formula	symmetry	case	functional	remark	result
ordered GeZr₀.₅Ti₀.₅O₃	R3m	point defect Al(Ge) (site 2 of 2), 1/6 substitution	r2SCAN	-	net spin moment of the cell 1.001 μB; largest spin moment on one atom 0.236 μB
α-MgCl2	R-3m	-	LDA	doubtful: it relaxed to a cell whose proportions differ from the given one's by over 8%	hole mass (harmonic mean over directions) 0.879 m_e